{"formula": "zinc-blende GeSi", "sg": "F-43m", "case": "Au on Ge's site, ordered model, charge +1, no free-carrier scattering, 1e20 defects/cm³", "xc": "PBEsol (partly with r2SCAN force constants) + T-matrix and Boltzmann transport", "remark": "the same calculation in r2SCAN missed its lab check on dopants that give free carriers; rough, as its electronic state depends on the k-points; the real, disordered material conducts heat much less well; the force constants are rough", "mean defect scattering rate of 0.5 THz phonons [ns⁻¹]": 0.96, "mean defect scattering rate of 1 THz phonons [ns⁻¹]": 84, "mean defect scattering rate of 1.5 THz phonons [ns⁻¹]": 140, "mean defect scattering rate of 2 THz phonons [ns⁻¹]": 200, "mean defect scattering rate of 3 THz phonons [ns⁻¹]": 110, "mean defect scattering rate of 4 THz phonons [ns⁻¹]": 83}
{"formula": "wurtzite gallium(III) nitride", "sg": "P63mc, No. 186", "case": "palladium substitutional on gallium (PdGa), neutral charge state, spin moment 3 μB, defect density 1×10²⁰ cm⁻³", "xc": "r2SCAN + T-matrix and Boltzmann transport", "remark": "this method missed its lab check; leaves out scattering by the defect's spin or reorientation", "mean defect scattering rate of 1 THz phonons [ns⁻¹]": 0.058, "mean defect scattering rate of 1.5 THz phonons [ns⁻¹]": 0.41, "mean defect scattering rate of 2 THz phonons [ns⁻¹]": 2.2, "mean defect scattering rate of 3 THz phonons [ns⁻¹]": 140, "mean defect scattering rate of 4 THz phonons [ns⁻¹]": 55, "mean defect scattering rate of 6 THz phonons [ns⁻¹]": 47}